Calculated properties

Q: What does DFT (r2SCAN) give for BaBi2O4 (C2/m, no. 12)?
A: The formation energy is -1.65 eV/atom.

Task: estimate the DFT (r2SCAN) result for TaN (C2/m) (no spin).
Answer: formation energy -1.22 eV/atom
In the lab, TaN (phase not stated) shows a formation enthalpy of -58.2 kcal/mol (298 K).

Q: What does DFT (r2SCAN) give for Cs2CaGeBr6 (Fm-3m, no. 225)?
A: The formation energy is -1.72 eV/atom.

Q: What does DFT (r2SCAN) give for Au2Ga2Bi (P-3m1, no. 164)?
A: The formation energy is -0.11 eV/atom.

Q: What does DFT (r2SCAN) give for LiZnSb (F-43m)?
A: The formation energy is -0.45 eV/atom.

Task: estimate the DFT-PBE result for TaNbO5 (P-6m2, no. 187).
Answer: formation energy -2.68 eV/atom

Task: estimate the DFT (r2SCAN) result for Cr2TaNbO8 (Imm2, no. 44).
Answer: formation energy -2.77 eV/atom

Q: What does hybrid DFT (HSE06) give for RbBi2F7 (C2, no. 5)?
A: The formation energy is -2.55 eV/atom.

Q: What does DFT (r2SCAN) give for VZn6 (C2/m, no. 12)?
A: The formation energy is 0.02 eV/atom.

Task: estimate the DFT-PBE result for IrSi2 (Fm-3m, no. 225).
Answer: formation energy -0.50 eV/atom

Q: What does DFT (r2SCAN) give for Na2NiN (P-3m1, no. 164)?
A: The formation energy is -0.16 eV/atom.

Q: What does r2SCAN+D4 give for C4H8PO4N3 (P1, no. 1)?
A: The formation energy is -0.69 eV/atom.

Task: estimate the DFT (r2SCAN) result for MnRuOs3 (Cmcm, no. 63).
Answer: formation energy -0.03 eV/atom

Task: estimate the DFT (r2SCAN) result for Ta4PbAs3 (Pmm2, no. 25).
Answer: formation energy -0.23 eV/atom

Task: estimate the DFT (r2SCAN) result for Li7Mg4Bi5 (I-4).
Answer: formation energy -0.56 eV/atom

Task: estimate the DFT-PBE result for ZrIr5Te2 (I4/mmm, no. 139).
Answer: formation energy -0.27 eV/atom